As measured, unstrained HgSe (F-43m) has a band gap of 0.0 eV (zero-gap material). When cinnabar-type HgSe (P3121) (+3% biaxial strain in the (10-10) plane) is calculated with GW (G0W0@PBE), the calculated band gap Eg is 1.14 eV.